r2SCAN meta-GGA gives hexagonal Laves phase Mn<sub>2</sub>Co<sub>3</sub>Ge a maximum local magnetic moment of 3.84 μ_B and a magnitude of the spin polarisation of the Fermi-level density of states of 62 %.
r2SCAN meta-GGA gives Ca<sub>2</sub>EuSbO<sub>6</sub> [R3, rhombohedral] a theoretical E<sub>g</sub> (direct) of 0.71 eV.
r2SCAN meta-GGA gives NaPtAs [P2<sub>1</sub>3, cubic] an atomic volume of 22.4 Å3/atom.
r2SCAN meta-GGA predicts that alpha-nitrate of potash [Pnma, orthorhombic] has a ΔE<sub>f</sub> of -1.06 eV atom⁻¹. Experimentally, it has a formation enthalpy of -117.76 kcal/mol (niter, 298 K).